Computed values

reaction MoO₂(acac)2* → MoO(acac)2* + O* on Mo(321) precovered with 5.4 Al per nm², 1.67 nm² cell, acac: acetylacetonate / r2SCAN+rVV10//rev-vdW-DF2 (remark: the same calculation in rev-vdW-DF2 missed its lab check on clean surfaces' barriers) / activation energy from the adsorbed reactant: 1.31 eV / Ea,app (from the gas-phase reactant): -5.50 eV
the reaction BH3* → BH2* + H* on Rh(100) / RPBE//rev-vdW-DF2 / activation energy from the adsorbed reactant: 0.06 eV / Ea,app (from the gas-phase reactant): -2.16 eV
reaction Ni(iPr-amd)2* → Ni(iPr-amd)* + iPr-amd* on Ni/Si-terminated NiSi(111) precovered with 1.3 N(CH3)2 per nm², 1.54 nm² cell, iPr-amd: N,N'-diisopropylacetamidinate / r2SCAN+rVV10//rev-vdW-DF2 (remark: the same calculation in rev-vdW-DF2 missed its lab check on clean surfaces' barriers; the layer rearranges into a higher form than its reference, and a lower one may exist; the surface itself rearranges; DFT didn't follow the whole path) / activation energy from the adsorbed reactant: 0.66 eV
bond-breaking step that turns adsorbed CH₃CHO into adsorbed CH₃CO plus hydrogen adatom on Al/Ru-terminated RuAl(110) / rev-vdW-DF2 (remark: this method missed its lab check) / activation energy from the adsorbed reactant: 0.00 eV / Ea,app (from the gas-phase reactant): -1.54 eV
elementary step Ru(dmbd)(CO)₃* → Ru(CO)₃* + dmbd* on NH-precovered Ru(0001) (7.5 NH/nm²), 1.59 nm² cell, dmbd: 2,3-dimethylbutadiene / r2SCAN+rVV10//rev-vdW-DF2 (remark: the same calculation in rev-vdW-DF2 missed its lab check on clean surfaces' barriers; a ligand is bound by another atom than usual; the layer has a lower arrangement that the search missed; a lower path may have been missed; only an estimate, as no saddle converged) / activation energy from the adsorbed reactant: 1.46 eV
splitting of surface-bound AlH₂(acac) into AlH₂* and acac* at Ir(111), acac: acetylacetonate / optB88-vdW//rev-vdW-DF2 (remark: the same calculation in rev-vdW-DF2 missed its lab check; a bond is so stretched that an adsorbate may be little more than its pieces; the barrier may be far too high, as the path may not begin at the reactant's lowest pose) / activation energy from the adsorbed reactant: 2.51 eV
the reaction CHOH* → CH* + OH* on Al/Cu-terminated θ-CuAl2(101) / rev-vdW-DF2 (remark: this method missed its lab check) / activation energy from the adsorbed reactant: 0.37 eV
elementary step SiH₄* → SiH₃* + H* on TaSi₂(101̄2) (Si termination) with CH₃O pre-adsorbed at 7.9 per nm², lateral cell area: 1.53 nm² / rev-vdW-DF2 (remark: this method missed its lab check on clean surfaces' barriers; the surface itself rearranges; the layer rearranges into a lower form than its reference; an adsorbed state may be short-lived; it may split as it lands; the layer has a lower arrangement that the search missed; counts from the reactant's rearranged layer; the top may be too high, as its layer is in a higher form than the reactant's; the search may have missed a lower arrangement of the layer; may include a further rebuilding of the surface) / activation energy from the adsorbed reactant: 0.26 eV
the reaction Ti(N(CH3)2)2Cl2* → Ti(CH3NCH2)(N(CH3)2)Cl2* + H* on Si-terminated C54-TiSi2(111) precovered with 7.3 CH3 per nm², 1.36 nm² cell / RPBE//rev-vdW-DF2 (remark: the surface itself rearranges; the layer rearranges into a lower form than its reference; an adsorbed state may be short-lived; the layer has a lower arrangement that the search missed; counts from the reactant's rearranged layer; may include a further rebuilding of the surface; the reactant is unbound in this method, so this means little) / activation energy from the adsorbed reactant: 2.17 eV
elementary step CH₃CC* + * → CH₂CC* + H* on Ni₂Al₃(101̄1) with Al termination / RPBE//rev-vdW-DF2 / activation energy from the adsorbed reactant: 1.22 eV
SiH₃Cl(ads) → SiH₃(ads) + Cl(ads) on Mo₃Si(110) (Si termination, Si precoverage 8.9 nm⁻²), lateral cell area: 1.35 nm² / rev-vdW-DF2 (remark: this method missed its lab check on clean surfaces' barriers) / activation energy from the adsorbed reactant: 0.48 eV / transition-state energy relative to the separately adsorbed products: 1.31 eV / Ea,app (from the gas-phase reactant): 0.08 eV
MoO₂Cl₂(a) → MoOCl₂(a) + O(a) on Si-terminated t-MoSi₂(112) predosed to a coverage of 4.8 Cl atoms/nm², lateral cell area: 1.24 nm² / RPBE//rev-vdW-DF2 (remark: the surface itself rearranges; the layer rearranges into a higher form than its reference, and a lower one may exist; the saddle has no imaginary mode on a rigid slab; the reactant is unbound in this method, so this means little) / activation energy from the adsorbed reactant: 0.35 eV
dissociation of adsorbed Al(C₂H₅)₃Cl into Al(C₂H₅)₃* and Cl* on Al-terminated ZrAl₃(110) (D0₂₃ structure) / r2SCAN+rVV10//rev-vdW-DF2 (remark: the same calculation in rev-vdW-DF2 missed its lab check; only an estimate, as no saddle converged; further bonds break past the saddle) / activation energy from the adsorbed reactant: 0.40 eV
the reaction CoH(PF3)* → Co(PF3)* + H* on Co/Si-terminated CoSi2(110) / optB88-vdW//rev-vdW-DF2 (remark: the same calculation in rev-vdW-DF2 missed its lab check) / activation energy from the adsorbed reactant: 0.04 eV
elementary step CH₃CHCH* → CH₃CCH* + H* on the Al/Cu-terminated η2-CuAl(001) surface, with cell axes ordered b < c < a / rev-vdW-DF2 (remark: this method missed its lab check) / activation energy from the adsorbed reactant: 0.96 eV
the reaction SiClN(CH3)2* → N(CH3)2* + SiCl* on Si-terminated HfSi(210) (axes b < c < a) / RPBE//rev-vdW-DF2 / activation energy from the adsorbed reactant: 0.96 eV